{"compound": "trigonal SrPb₂I₆", "space_group": "P3̄1m", "method": "HSE06", "theoretical direct band gap [eV]": 3.47}
{"compound": "rock-salt AgBr", "space_group": "Fm-3m", "expt.": "AgBr (phase not stated): smallest direct gap = 4.44 eV (4.2 K, exciton peak plus binding energy, optical absorption)", "method": "HSE06", "theoretical direct band gap [eV]": 3.83}